DFT results

Compound  System  Method  Remark  Thermodynamic energy threshold E<sub>thr</sub> at 0 K [eV]
gas-phase electron-impact dissociative ionization RuH<sub>2</sub>(PF<sub>3</sub>)<sub>3</sub> + e⁻ → PF<sub>3</sub>⁺ + RuH<sub>2</sub>(PF<sub>3</sub>)<sub>2</sub> + 2e⁻  -  B2GP-PLYP-D3(BJ)//ωB97X-D3(BJ)  not checked against measurements  13.25
gas-phase dissociative electron attachment e⁻ + 1,4-C6H4F2 → C6H4F (SMILES Fc1cc[c]cc1) + F⁻  parent molecule: 1,4-difluorobenzene  r²SCAN-D4//ωB97X-D3(BJ)  not checked against measurements  2.01
gas-phase dissociative electron attachment e⁻ + SiH2(NHMe2) → SiH(NHMe2)⁻ (as loosely held pieces) + H  -  B2GP-PLYP-D3(BJ)//ωB97X-D3(BJ)  not checked against measurements  3.13
gas-phase dissociative ionization e⁻ + Mo(allyl)(CO) → Mo(allyl)⁺ + CO + 2 e⁻  -  r²SCAN-D4//ωB97X-D3(BJ)  not checked against measurements; a ground state's spin is unsure  7.93